Computed values

Task: estimate the PBE0-D3(BJ)//ωB97X-D3(BJ) result for the gas-phase dissociative ionization e⁻ + SiMe3(OCH2CF3) → SiMe3⁺ + OCH2CF3 + 2 e⁻ (remark: not checked against measurements).
Answer: minimum energy thermochemically required for the reaction at 0 K 11.09 eV

Q: What does CCSD(T)//ωB97X-D3(BJ) give for the gas-phase dissociative electron attachment e⁻ + EtCHO → C2H5⁻ + HCO (parent molecule: propanal) (remark: not checked against measurements)?
A: The minimum energy thermochemically required for the reaction at 0 K is 3.75 eV.

Task: estimate the ωB97M-V//ωB97X-D3(BJ) result for the gas-phase dissociative electron attachment e⁻ + SnH2(tBu) → SnH2 + tBu⁻ (remark: not checked against measurements).
Answer: minimum energy thermochemically required for the reaction at 0 K 1.46 eV

Task: estimate the PBE0-D3(BJ)//ωB97X-D3(BJ) result for the gas-phase dissociative electron attachment e⁻ + InHEt → InH⁻ + C2H5 (remark: not checked against measurements).
Answer: minimum energy thermochemically required for the reaction at 0 K 0.55 eV

Q: What does PBE0-D3(BJ)//ωB97X-D3(BJ) give for the gas-phase dissociative ionization e⁻ + c-Si6H12 → H11Si6 (SMILES [SiH]1[SiH2][SiH2][SiH2][SiH2][SiH2]1) + H⁺ + 2 e⁻ (parent molecule: cyclohexasilane) (remark: not checked against measurements)?
A: The minimum energy thermochemically required for the reaction at 0 K is 17.06 eV.

Task: estimate the B2GP-PLYP-D3(BJ)//ωB97X-D3(BJ) result for the gas-phase dissociative electron attachment e⁻ + c-C4H6F2 → C4H6F (SMILES F[C]1CCC1) + F⁻ (parent molecule: 1,1-difluorocyclobutane) (remark: not checked against measurements).
Answer: minimum energy thermochemically required for the reaction at 0 K 1.79 eV

Task: estimate the ωB97M-V//ωB97X-D3(BJ) result for the gas-phase dissociative ionization e⁻ + SiH3(OiPr) → SiH2(OiPr) + H⁺ + 2 e⁻ (remark: not checked against measurements).
Answer: minimum energy thermochemically required for the reaction at 0 K 17.38 eV

Task: estimate the ωB97M-V//ωB97X-D3(BJ) result for the gas-phase dissociative electron attachment e⁻ + MeCN → CMe⁻ + N (parent molecule: acetonitrile) (remark: not checked against measurements).
Answer: minimum energy thermochemically required for the reaction at 0 K 8.76 eV

Task: estimate the CCSD(T)//ωB97X-D3(BJ) result for HfH2⁺ formation from gas-phase Hf(O)H2 (e⁻ + Hf(O)H2 → HfH2⁺ + O + 2e⁻) (remark: not checked against measurements).
Answer: minimum energy thermochemically required for the reaction at 0 K 14.99 eV

Q: What does PBE0-D3(BJ)//ωB97X-D3(BJ) give for the gas-phase dissociative ionization e⁻ + Me2S → CH3SCH2⁺ + H + 2 e⁻ (parent molecule: dimethyl sulfide) (remark: not checked against measurements)?
A: The minimum energy thermochemically required for the reaction at 0 K is 10.90 eV.

Q: What does B2GP-PLYP-D3(BJ)//ωB97X-D3(BJ) give for the gas-phase ion-pair formation e⁻ + Ir(CO)(PF3) → Ir(PF3)⁻ + CO⁺ + e⁻ (remark: not checked against measurements; includes a large, rough spin-orbit shift; a ground state's spin is unsure)?
A: The minimum energy thermochemically required for the reaction at 0 K is 14.65 eV.

Task: estimate the ωB97M-V//ωB97X-D3(BJ) result for the reaction Co(CO)(NO)(g) + e⁻ → Co(NO)(g) + CO⁺(g) + 2e⁻ (remark: not checked against measurements; spin-contaminated; a ground state's spin is unsure; lacks the spin-orbit correction).
Answer: minimum energy thermochemically required for the reaction at 0 K 15.85 eV

Task: estimate the r²SCAN-D4//ωB97X-D3(BJ) result for the gas-phase DEA process e⁻ + Co(NH2) → Co + NH2⁻ (remark: not checked against measurements).
Answer: minimum energy thermochemically required for the reaction at 0 K 2.24 eV

Task: estimate the PBE0-D3(BJ)//ωB97X-D3(BJ) result for dissociative electron attachment to gas-phase ReOF yielding O⁻ and ReF (remark: not checked against measurements; a ground state's spin is unsure).
Answer: minimum energy thermochemically required for the reaction at 0 K 5.26 eV

Q: What does ωB97M-V//ωB97X-D3(BJ) give for the gas-phase dissociative electron attachment e⁻ + CBrI2 → CI2 + Br⁻ (remark: not checked against measurements)?
A: The minimum energy thermochemically required for the reaction at 0 K is -0.78 eV.

Task: estimate the r²SCAN-D4//ωB97X-D3(BJ) result for the MoOCl⁻ + OH channel of dissociative attachment to MoOCl(OH) in the gas phase (remark: not checked against measurements; a ground state's spin is unsure).
Answer: minimum energy thermochemically required for the reaction at 0 K 3.26 eV